First-principles data

| Compound | Space group | Case | Method | Remark | Result |
|---|---|---|---|---|---|
| beta-NaS | P6_3/mmc | neutral native S interstitial (S_i), biaxially strained by +1% in the (0001) plane, cell of 32 atoms | HSE06@PBE | - | calculated widest gap in the density of states around E_F 2.417 eV; calculated ε(lowest unoccupied) − ε(highest occupied) 2.417 eV |
| NaLiTaNbO6 | R3 | - | WC | - | m_h* (harmonic average over directions) 2.466 m0 |
| Hf3Zr2S3Se7 | P3m1 | substitutional Cl impurity at the S site (Cl_S) (site 3 of 3), on 1 of 9 sublattice sites | PBE0 | doubtful | total magnetization of the cell 0.500 μB; maximum spin magnetic moment on a single atom 0.117 μB |
| MoSeTe | P-3m1 | 2D sheet, 3 monolayers | DFT-r2SCAN | doubtful | ionisation energy 5.14 eV |
| PtCuAl2(100) surface | P2_1 | thickness t = 14.2 Å | DFT-PBEsol | - | near-Fermi-level density of states (DOS, window half-width ≈ 0.2 eV) 0.297 states/eV per atom |
| SiGe | R3m | neutral Ge-on-Si antisite (Ge_Si) (next to 1 Ge and 3 Si), in-plane biaxial strain of +0.5%, (0001) orientation (pseudocubic {111}), 32-atom simulation cell | DFT-PBEsol | - | avg. 1NN radial relaxation around the defect (+ outward, − inward) 0.037 Å; maximum host-atom displacement Δr_max 0.038 Å |
| Cs2FeCdC6N6 | Fm-3m | neutral missing N atom (v_N), 32 atoms per supercell, pure elements as reference | PET-OMat-S (machine-learned potential) | - | E_f 4.03 eV |
| LaYO3 | P2_1/m | neutral missing La atom (v_La), calculated in a cell of 30 atoms | DFT (LDA) | - | avg. 1NN radial relaxation around the defect (+ outward, − inward) 0.235 Å; maximum host-atom displacement Δr_max 0.731 Å |
| ZrTiSi4 | Amm2 | - | DFT-PBEsol | - | volume per atom 15.2 Å3/atom |
| K2PtC2 | P-3m1 | - | DFT-r2SCAN | - | volume per atom 23.7 Å3/atom |
| In2GaN3 | I-4m2 | (100) surface, 3.4 Å film | DFT-PBE | - | average distance from each atom to its closest neighbor 1.966 Å; extent of the slab's atomic coordinates along the surface normal 4.900 Å; minimum nearest-neighbour distance 1.860 Å |
| K2NiF4-type Ba2ZrO4(001) surface | - | thickness t = 13.4 Å | rigid-ion Morse (force field) | - | γ_surf 0.62 J m⁻² |
| Hf2TiZrS8 | P2/m | - | DFT (LDA) | - | energy of mixing ΔE_mix (reference states: Hf3ZrS8 and Ti3ZrS8, both in space group P2/m) 8.773 meV per atom |
| NiCu(001) surface | C2/m | thickness t = 12.6 Å | DFT (LDA) | - | work function Φ 4.96 eV |
| Ti4GaAl3 | Pmmm | Nb substituting for Ti, 1 in 16 | MACE-MPA-0 (machine-learned potential) | - | substitution energy E_sub 0.15 eV |
| Al5GaSb6(010) surface | Cm | thickness t = 19.8 Å | PBE+D3(BJ) | - | calculated band-gap energy 0.73 eV |